We ran rVV10 on Sn₂Pt₂S₃Se₅ (No. 6) and found that its hole mass (harmonic mean over directions) is 0.370 m_e.